According to PBEsol, a neutral zirconium-on-niobium antisite (Zr_Nb) (site 1 of 2) in ZrNb3N4 in P-6m2, No. 187 (32 atoms/cell) has a DOS within ~0.4 eV of EF of 0.273 states/eV per atom. At the HSE06 level, substitutional yttrium on the hafnium site (Y_Hf) in Hf2ZrNi in P4/mmm, No. 123 (on 1 of 16 sublattice sites) shows a DOS within ~0.4 eV of EF of 0.790 states/eV per atom. According to BEEF-vdW, Zr2V3Ru in P63/mmc has a DOS within ~0.4 eV of EF of 1.072 states/eV per atom. At the HSE06 level, substitutional zinc on the gallium site (Zn_Ga) in ZrNbGa in I4/mmm, No. 139 (on 1 of 10 sublattice sites) shows a DOS within ~0.4 eV of EF of 0.649 states/eV per atom. According to rVV10, HfGa2-type TiAl2 has a DOS within ~0.4 eV of EF of 0.466 states/eV per atom. At the HSEsol level, Pt3In2 in P6_3/mmc, No. 194 shows a DOS within ~0.4 eV of EF of 0.165 states/eV per atom. At the r2SCAN+rVV10 level, substitutional iodine on the sulfur site (I_S) (site 3 of 7) in TaW3S7Te in P1, No. 1 (on 1 of 14 sublattice sites) shows a DOS within ~0.4 eV of EF of 0.175 states/eV per atom. At the PBEsol level, Sb substituting for W in D019 WIr3 in P63/mmc (25% Sb) shows a DOS within ~0.4 eV of EF of 0.539 states/eV per atom. According to GAM, a neutral vacant boron site (Va_B) in Ti3B2 in P4/mbm, No. 127 (30 atoms/cell) has a DOS within ~0.4 eV of EF of 0.957 states/eV per atom. At the HSE06 level, substitutional cadmium on the aluminum site (Cd_Al) (12-fold site) in Ti6Ni7Al16 in Fm-3m, No. 225 (on 1 of 16 sublattice sites) shows a DOS within ~0.4 eV of EF of 0.269 states/eV per atom. At the PBEsol level, CsCl-type RhIn in Pm-3m shows a DOS within ~0.4 eV of EF of 0.504 states/eV per atom. At the WC level, a neutral tin interstitial (Sn_i) in AuCuSn2 in P1, No. 1 (24 atoms/cell) shows a DOS within ~0.4 eV of EF of 0.363 states/eV per atom. According to HSE12s, substitutional tungsten on the tantalum site (W_Ta) (10-fold site) in Ta3S2 in I4/mmm, No. 139 (on 1 of 15 sublattice sites) has a DOS within ~0.4 eV of EF of 0.388 states/eV per atom. According to HSE06, ordered La4Si0.5Ge2.5 in I-4, No. 82 has a DOS within ~0.4 eV of EF of 0.284 states/eV per atom. At the HSE06 level, Nb substituting for Al in Pt3Al in I4/mcm (25% Nb) (remark: doubtful: the cell's symmetry or starting geometry may have kept it from a lower structure) shows a DOS within ~0.4 eV of EF of 0.392 states/eV per atom. According to optB88-vdW, Ca3Pd4Al4 in I-42m, No. 121 has a DOS within ~0.4 eV of EF of 0.477 states/eV per atom.